Calculations on rhombohedral Zn2CdMgS4 (#160) (-2.4% uniaxial deformation along [11-20]) with B1WC yield a theoretical energy gap of 2.6 eV.